DFT results

According to rev-vdW-DF2, Al(C2H5)3F adsorbed on the Al-terminated Al3Ta(110) surface (remark: this method missed its lab check) has a ΔEf [Al(s), CH4(g), HF(g), H2(g) reference] of 1.22 eV. According to LAK on r2SCAN geometries, an O atom (bonded to 2 Ga and 2 Zn at 1.86 to 2.18 Å) in amorphous mixed oxide of indium, gallium and zinc in the atomic proportions 1:1:2 (sample 3, generated by quenching, no defect introduced) (remark: such values missed their lab check; a learned potential made the glass) has an electric quadrupole coupling constant C_Q of the O-17 nucleus of -2.59 MHz. At the r2SCAN-D4//PBE0-D3(BJ) level, the gas-phase reaction Cu(acac)(C2H4) → Cu(acac) + C2H4 (acac: acetylacetonato) (remark: this method missed its lab check) shows a bond dissociation enthalpy, ΔH_298 of 195.9 kJ mol⁻¹. According to HSE06 (relaxed in HSE06), O interstitial in amorphous In-Ga-O (In:Ga = 3:1) (at a site where it rests at charge 0 as a peroxide ion, with O bonded to In at 2.12 Å, In at 2.13 Å, In at 2.63 Å, and O bonded to In at 2.16 Å, In at 2.41 Å, In at 2.54 Å) (remark: a learned potential made the glass; not checked against measurements, and a related check on crystals missed; the RPA puts such levels lower in energy; one site in one model) has a trap depth Ec − Et (-2/0) of 0.54 eV. According to ωB97M-V//ωB97X-D3(BJ), the gas-phase dissociation GeFCl3⁺ → GeCl3⁺ + F (remark: not checked against measurements) has a 0 K dissociation energy of 1.88 eV. At the r2SCAN+rVV10 with PBEsol's Born charges and ε∞ level, rutile-phase TiO2 with 1 substitutional Zr on the Ti sublattice per 8-formula-unit supercell ((101) layer strained to match IrO2 in plane, space group P-1, indexed on the ideal rutile cell, single domain, fixed lattice vectors, 0 K) (remark: this method missed its lab check; for one orientation of the dopants; undoped rutile TiO2 comes out much too soft) shows a lowest principal static dielectric constant of 116, a middle eigenvalue of ε_static of 147 and a static relative permittivity εr (maximum principal value) of 359. At the a collision-limit estimate on PBE0-D3(BJ) level, the gas-phase reaction Ru(Me-amd)2(CO)2 → Ru(Me-amd)2(CO) + CO (Me-amd: N,N'-dimethylacetamidinato) (remark: not checked against measurements) shows a log10 k∞ (s⁻¹), upper bound, 200 °C of -2.0, a log10 k∞ (s⁻¹), upper bound, 300 °C of 1.6 and a log10 k∞ (s⁻¹), upper bound, 400 °C of 4.1. According to PBEsol, interstitial S in CoSi2 (space group Fm-3m) (remark: not checked against measurements) has an E_f − E_f,min for S sites, Co-rich limit bounded by zero native defect formation energy of 2.69 eV, an E_f − E_f,min for S sites, Si-rich limit bounded by zero native defect formation energy of 2.98 eV and a ΔEf relative to the most stable S site (midpoint chemical potentials) of 2.56 eV. According to transition-state theory on rev-vdW-DF2//r2SCAN+rVV10 (no better than guessing on published processes), the initial uptake of HfCl4 after the inhibitor (dimethylamino)trimethylsilane (100 Pa; a full layer wherever it stays) on a-Si3N4 (4.3 NH2/nm², 4.3 NH/nm²) vs. a-SiO2 (4.1 OH/nm²) (gas-phase precursor at a pressure of 10 Pa) (remark: this method missed its lab check on sticking probabilities; first steps on ideal surfaces, not a film's selectivity; one patch of a glass that a learned potential made; the slab has a lower form; this approach missed its lab check on selectivity; uptake on Si3N4 may be too high; uptake on SiO2 may be too high) has a base-10 logarithm of the uptake rate on Si3N4 normalized to that on SiO2 at 150 °C of 16.5 and a base-10 logarithm of the uptake rate on Si3N4 normalized to that on SiO2 at 250 °C of 14.3. According to B3LYP-D4/C-PCM, the first intermediate species in the mechanism by which HF2⁻ splits the Si–O linkage of Si(OH)F2–OSiH3 (a molecular cluster model of SiO2) in water (2 further explicit waters, etchant at 1 mol/L, associative path; at this point: adduct) has a distance between the central Si and the leaving O of 1.655 Å. At the r²SCAN level, the point defect V_{Ti} in alpha-Ti (at the energy minimum of the migration path) (remark: the same calculation in PBEsol missed its lab check) shows a relaxation volume ΔV_rel of -6.6 Å³. At the ωB97M-V//ωB97X-D3(BJ) level, gaseous SiBr (name: bromosilylidyne radical) shows a Si 3p contribution to the orbital occupied by the extra electron at the optimized anion geometry of 91 %, a Br 4p contribution to the orbital occupied by the extra electron at the optimized anion geometry of 8 % and an excess-electron orbital RMS radius (optimised anion) of 2.0 Å.